Simulation summary

With PBE, we obtain for InAl3P2Sb2 [R3m] a hole eff. mass (directional harmonic avg.) of 0.197 m0.
Calculations on Al3PAsSb [P3m1] (on the lattice of Ga3PAsSb) with HSE06 yield a calculated E_gap of 1.10 eV.
Calculations on orthorhombic YSc7N8 [No. 65] with SevenNet-0 (machine-learned potential) (remark: without LO-TO splitting) yield a highest Γ-point phonon frequency of 675 1/cm.
With PET-OMAD-S (machine-learned potential), we obtain for cubic Mg4HfN4 [No. 215] a longitudinal sound speed in the polycrystalline material of 6.961 km s⁻¹, a vt (polycrystal) of 3.887 km s⁻¹ and a θD from the mean sound velocity of 547.9 K.
With r2SCAN, we obtain for cubic Li3SbTe4 [No. 215] a Voigt-Reuss-Hill Poisson ratio ν_VRH of 0.257, a longitudinal sound speed in the polycrystalline material of 1.736 km s⁻¹, a vt (polycrystal) of 0.993 km s⁻¹ and a θD from the mean sound velocity of 96.54 K.
With r2SCAN, we obtain for trigonal NaMnGaF6 [No. 163] a largest local magnetic moment (spin contribution) of 4.650 Bohr magnetons.
Calculations on CsCl-type CoFe ((001) plane strained biaxially by -3.6%) with PBE yield a DOS within ~0.2 eV of EF of 0.734 states/eV per atom, a mean Fermi speed of 3.741 10⁵ m/s, a spin polarisation of the electronic states near the Fermi level of -59.36 %, a largest local magnetic moment (spin contribution) of 2.745 Bohr magnetons, a strain energy Es of 24.03 meV atom⁻¹ and a direction-averaged in-plane stress σip (positive for tension) of -7.986 GPa. As measured, unstrained Fe0.5Co0.5 (B2, Pm-3m) has an ordered moment of 3 μB (for Fe, ordered alloy, approximate value, polarised neutron diffraction).
With r2SCAN, we obtain for tetragonal BaIrAgIn2 [No. 107] (uniaxially strained by -1% along [110]) a lattice parameter a of 4.601 Å, a unit-cell parameter c of 11.95 Å, a calculated density of 8.753 g/cm^3, a mean nearest-neighbour distance of 2.863 Å, a shortest Ba–X distance (X in the first shell) of 3.475 Å and a longest center-to-vertex distance in the Ba coordination polyhedron of 3.866 Å.